Task: estimate the HSE06 result for Nb on Hf's site next to a vacancy of O in monoclinic HfO2 in P21/c (on the O site with 3 Hf neighbours at a mean 2.08 Å, net spin 1 μB at charge +2 and 0 μB at charge +1) (remark: a lower electronic state was found; such values missed their lab check).
Answer: structural relaxation energy of the q = +2 state from the atomic positions of the q = +1 state 1.02 eV, HR factor, q = +2, starting at the q = +1 geometry 37, effective phonon frequency ħΩ for charge state +2 in the +2/+1 configuration coordinate diagram 22 meV, structural relaxation energy of the q = +1 state from the atomic positions of the q = +2 state 1.01 eV, HR factor, q = +1, starting at the q = +2 geometry 35 and effective phonon frequency ħΩ for charge state +1 in the +2/+1 configuration coordinate diagram 23 meV